DFT results

Crystal, Symmetry, Functional, Result
rhombohedral CuSb2Te, R-3m, r2SCAN+D4, density 6.45 g/cm^3; Fermi-level density of states 0.427 per eV per atom
orthorhombic samarium pyrogermanate, Pnma, DFT (r2SCAN), density 5.87 g/cm^3; energy above the convex hull of competing phases 22 meV atom⁻¹
monoclinic Ti5Hg3Br10, Cm, rev-vdW-DF2, density 5.43 g/cm^3; energy above the convex hull of competing phases 61 meV atom⁻¹
cubic Cd26CuSe26At, F-43m, HSEsol, density 5.77 g/cm^3; energy above the convex hull of competing phases 11 meV atom⁻¹